{"compound": "2H-phase WS2 (P63/mmc) with 2% Nb-for-W substitution (dopant concentration 3.7×10²⁰ cm⁻³)", "system": "bulk layered material, ordered neutral dopants, lattice constants fixed at pristine r2SCAN+rVV10 values, SOC neglected", "method": "LAK on r2SCAN+rVV10 geometries", "remark": "the same calculation in HSE06 missed its lab check", "rigid-band optical mass of the undoped host at the same hole density [m₀]": 0.692, "unscreened plasmon energy of the undoped host at matched hole density in the rigid-band approximation (RBA) [eV]": 0.856}
{"compound": "a 6-atom Al cluster on bare monoclinic HfO2(-111)", "system": "unreacted with the surface", "method": "rev-vdW-DF2", "remark": "the same calculation in r2SCAN+rVV10 missed its lab check; the flat form isn't level", "energy of the heaped or upright form less the flat-lying form [eV]": -0.44}
{"compound": "dissociative electron attachment to gas-phase OsO3F2 yielding OsO3F⁻ + F", "method": "ωB97M-V//ωB97X-D3(BJ)", "remark": "not checked against measurements", "thermodynamic threshold (T = 0 K) [eV]": -0.39}
{"compound": "MoOCl3(a) + AlH2(a) → AlH2Cl(a) + MoOCl2(a) on a Mo(110) surface", "method": "harmonic transition-state theory on RPBE//rev-vdW-DF2", "remark": "only an estimate, as no saddle converged; further bonds break past the saddle", "200 °C forward rate constant per site at unit coverages, log10(k/s⁻¹)": 0.0, "300 °C forward rate constant per site at unit coverages, log10(k/s⁻¹)": 2.1, "400 °C forward rate constant per site at unit coverages, log10(k/s⁻¹)": 3.6, "lg(k_rev/s⁻¹) at 300 °C, site-normalised, unit coverages": -3.5}
{"compound": "Ag_6 cluster on the bare TiN(111) surface with Ti as the outermost layer", "system": "most stable structure located, not reacted with the substrate", "method": "GGA-PBEsol", "remark": "the same calculation in r2SCAN+rVV10 missed its lab check; a larger cell may hold a lower, longer shape; the slab's magnetism may be an artefact", "cluster binding energy per atom vs. separated adatoms on the surface (positive = bound) [eV]": 0.17, "E_(N−1) + E_1 − E_N (adsorbed clusters and isolated adatom) [eV]": 0.25, "energy per metal atom referenced to the bulk phase of the metal [eV]": -0.35, "mean adsorption energy per atom relative to free atoms (positive = exothermic) [eV]": 3.44, "ΔE of fission into supported clusters of size 4 and 2 [eV]": 0.36, "ΔE of fission into supported clusters of size 3 and 3 [eV]": 0.32}
{"compound": "bare Cu(111) slab", "system": "MoCl5 adsorbed on a full inhibitor layer of ethanol (bound by EtOH → C2H5O* + ½ H2; 4.7 per nm²), less one molecule per cell,, lateral cell area: 1.48 nm²", "method": "transition-state theory on r2SCAN+rVV10", "remark": "not checked against measurements; the inhibitors move aside, over an unknown barrier; with estimated vibrations", "molecular desorption activation energy from the local Arrhenius slope at 400 °C [eV]": 3.81, "log10 of the frequency factor for molecular desorption in s⁻¹ at 400 °C": 17.7, "base-10 logarithm of the rate constant for desorption of the intact molecule in s⁻¹ at 250 °C": -19.1, "base-10 logarithm of the rate constant for desorption of the intact molecule in s⁻¹ at 400 °C": -10.9, "base-10 logarithm of the rate constant for desorption of the intact molecule in s⁻¹ at 550 °C": -5.7}
{"compound": "F-segregated Mo(110)/wz-AlN(000-1) coincidence interface, N-terminated", "system": "1 solute per 0.84 nm², 6:5 surface unit cell match, twist angle 19.5°, AlN strain 1.4% and -0.6%", "method": "r²SCAN", "remark": "not checked against measurements; an idealized interface, with no sites tried inside the AlN; a lower, rearranged form isn't counted; a lower, rearranged form on a fracture surface isn't counted; includes a transfer of charge that parted faces wouldn't have", "E_seg^FS, solute from a bulk substitutional site in Mo to the AlN fracture surface (negative = binding) [eV]": -3.63}
{"compound": "Ir3Si", "space_group": "I4/mcm, tetragonal", "system": "DFT-r2SCAN optimised crystal structure", "method": "PBEsol + Boltzmann transport with a constant relaxation time", "remark": "the same calculation in r2SCAN missed its lab check on Hall coefficients for a constant mean free path; the mean Hall coefficient's sign depends on the scattering that is assumed", "initial slope dρ_H/dB of the ordinary Hall resistivity for B ∥ a at 295 K (negative if electron-like) [×10⁻¹⁰ m³/C]": -0.609, "ordinary part of the weak-field Hall coefficient at 295 K for H//c (R_H < 0 if electron-like) [×10⁻¹⁰ m³/C]": -1.97, "direction-averaged ordinary low-field Hall coefficient R_H at 295 K (negative for electrons) [×10⁻¹⁰ m³/C]": -1.06}
{"compound": "intermediate in the aqueous cleavage of the Si-O bond of Si(OSiH3)2(CH3)-OSiH3 (a cluster model of a low-k organosilicate) by water (helped by ethylenediamine)", "system": "3 further explicit waters, etchant at 1 mol/L, associative path; at this point: adduct", "method": "ωB97M-V/SMD//B3LYP-D4", "Si-O Wiberg bond order (bond to the leaving group)": 0.48, "partial charge on the central Si from IAO population analysis [e]": 1.75, "net atomic charge of the leaving O from IAO population analysis [e]": -1.01}
{"compound": "antipolar Pbca phase of ZrO2 with Al substituted on 6.25% of the cation sites and 1.56% of the O sites vacant for charge compensation", "system": "epitaxial constraint: polar phase (001), biaxial strain 0%, orientation of lowest energy for this phase, 1 SQS, Zr30Al2O63", "method": "HSE06 on r2SCAN+rVV10 geometries", "remark": "not checked against measurements", "theoretical electronic band gap (counting any defect levels) [eV]": 5.27}
{"compound": "amorphous multicomponent oxide with In, Ga and Zn cations in a mole ratio of 3:2:1", "system": "In atom (with a share of the trapped electrons; neighbours O at 2.16, 2.28, 2.31 and 2.38 Å; nearest metal In at 2.89 Å; 5.52 Å from the defect) at interstitial H (charge -1; as a hydroxyl; nearest metals Ga at 2.3 Å, Zn at 2.5 Å, Ga at 2.6 Å, In at 2.8 Å and In at 2.8 Å)", "method": "HSE06 ΔSCF on r2SCAN geometries", "remark": "not checked against measurements; a learned potential made the glass; metals trap two of the electrons, and in HSE06 such forms are almost never as stable as charge +1; includes a lasting rearrangement of the glass; without the cell's charged background, about 0.2 eV higher per unit of positive charge", "In 3d core-level binding energy shift relative to the In average in the defect-free film [eV]": -0.05}
{"compound": "gas-phase dissociative ionization e⁻ + InCl2(NMe2) → InCl(NMe2) + Cl⁺ + 2 e⁻", "method": "B2GP-PLYP-D3(BJ)//ωB97X-D3(BJ)", "remark": "not checked against measurements", "thermodynamic threshold (T = 0 K) [eV]": 16.52}